Computed values

At the hybrid DFT (HSE06) level, Ag3As2O8Sc (C2/m) (+2.4% biaxial strain in the (100) plane) (remark: doubtful) shows a hole eff. mass (directional harmonic avg.) of 2.469 m_0. According to DFT (r2SCAN), Co2Si-type GeSr2 has a hole eff. mass (directional harmonic avg.) of 0.322 m_0. According to DFT (r2SCAN), Na3PSe4 (Pmn21) (remark: doubtful) has a hole eff. mass (directional harmonic avg.) of 2.292 m_0. At the DFT-PBEsol level, Ba2Mg2Sb3 (C2/m) (-0.5% uniaxial strain along [001]) (remark: doubtful: the gap is so narrow that the bands may be inverted) shows a hole eff. mass (directional harmonic avg.) of 0.372 m_0. According to SCAN, CaMgMo2N6 (P1) (-2% biaxial strain in the (010) plane) has a hole eff. mass (directional harmonic avg.) of 1.234 m_0. At the DFT (r2SCAN) level, CdMgSe6Zn4 (Cm) shows a hole eff. mass (directional harmonic avg.) of 0.378 m_0. According to HLE17, N2SSeSr5 (Cm) has a hole eff. mass (directional harmonic avg.) of 2.614 m_0. At the rVV10 level, ordered BeSnP1.5As0.5 (C2) shows a hole eff. mass (directional harmonic avg.) of 0.197 m_0. According to DFT (LDA), AgCsS3 (C2/c) (remark: doubtful) has a hole eff. mass (directional harmonic avg.) of 3.348 m_0. According to DFT (r2SCAN), Ca3NP2Y (Immm) has a hole eff. mass (directional harmonic avg.) of 0.308 m_0. At the DFT-PBEsol level, Ir4Sb4SeS3 (R3) shows a hole eff. mass (directional harmonic avg.) of 0.446 m_0. At the r²SCAN+D3(BJ)-ATM level, C6H16B2Cl4N2 (P-1) (+1.5% biaxial strain in the (001) plane) shows a hole eff. mass (directional harmonic avg.) of 3.929 m_0. At the WC level, KLiO4W (I-4) (remark: doubtful) shows a hole eff. mass (directional harmonic avg.) of 6.088 m_0. According to DFT-PBEsol, Ag2MgSiS2Se2 (C2) (remark: doubtful) has a hole eff. mass (directional harmonic avg.) of 0.900 m_0. According to rev-vdW-DF2, ordered Sn0.625Ge0.375O (P4mm) has a hole eff. mass (directional harmonic avg.) of 2.134 m_0. At the DFT (r2SCAN) level, C4H7I2NSe2 (Cc) (on the lattice of C4H7I2NS2) shows a hole eff. mass (directional harmonic avg.) of 3.998 m_0. According to DFT-PBEsol, Ca3MgGe4O12 (Pm) has a hole eff. mass (directional harmonic avg.) of 2.593 m_0. At the rSCAN level, Br3ClGeTl2 (Immm) shows a hole eff. mass (directional harmonic avg.) of 0.147 m_0 and a median optical transition energy of 5.039 eV. At the DFT (r2SCAN) level, La3Li3Pd2PtSi3 (Imm2) (on the lattice of Li3Sc3Pd2PtSi3) (remark: doubtful) shows a hole eff. mass (directional harmonic avg.) of 0.436 m_0. At the rev-vdW-DF2 level, Bi4Sn3O12 (I4/mmm) shows a hole eff. mass (directional harmonic avg.) of 1.409 m_0. At the BEEF-vdW level, Cs2SiZn (Cmcm) (-3% biaxial strain in the (001) plane, other dimensions held) shows a hole eff. mass (directional harmonic avg.) of 0.572 m_0, an elastic strain energy of 7.682 meV atom⁻¹ and a direction-averaged in-plane stress σip (positive for tension) of -1.011 GPa. According to HLE17, PbS3Sn (Cmcm) has a hole eff. mass (directional harmonic avg.) of 0.742 m_0. According to PBEsol+D3(BJ), GeHg2Se4 (I-42m) has a hole eff. mass (directional harmonic avg.) of 0.197 m_0. According to GLLB-SC, ordered PbMgS0.5Se1.5 (P4mm) (at 1.5 GPa) has a hole eff. mass (directional harmonic avg.) of 0.292 m_0. According to TPSS, CaHMgP (R-3m) (+2% biaxial strain in the (0001) plane) has a hole eff. mass (directional harmonic avg.) of 0.474 m_0, an elastic strain energy of 5.399 meV atom⁻¹ and a direction-averaged in-plane stress σip (positive for tension) of 2.370 GPa. According to r²SCAN+D3(BJ), BrHIY (P-3m1) has a hole eff. mass (directional harmonic avg.) of 1.070 m_0, a G_VRH of 16.64 GPa, a Young's modulus E in the Hill approximation of 41.51 GPa, an elastic stiffness constant C11 of 93.67 GPa and an elastic stiffness constant C12 of 22.93 GPa. At the DFT-PBEsol level, AuIF6 (R-3) shows a hole eff. mass (directional harmonic avg.) of 0.486 m_0 and a total energy with respect to the Immm structure of 0.00 meV atom⁻¹. At the DFT-PBEsol level, Sc2O2Se (Immm) shows a hole eff. mass (directional harmonic avg.) of 1.130 m_0. According to rVV10, C14H12O8S4 (P-1) (-0.5% uniaxial strain along [001]) (remark: doubtful: the cell isn't fully relaxed) has a hole eff. mass (directional harmonic avg.) of 2.127 m_0, an elastic strain energy of 0.054 meV atom⁻¹ and a longitudinal stress in uniaxial tension (+) or compression (−) of -0.070 GPa. According to r²SCAN+D4, C7H6N4Se3 (P-1) (remark: doubtful) has a hole eff. mass (directional harmonic avg.) of 4.272 m_0. According to DFT (r2SCAN), GaO4Sb (C2/m) (remark: doubtful) has a hole eff. mass (directional harmonic avg.) of 6.243 m_0. According to DFT (r2SCAN), CsS2Y (R-3m) has a hole eff. mass (directional harmonic avg.) of 0.620 m_0.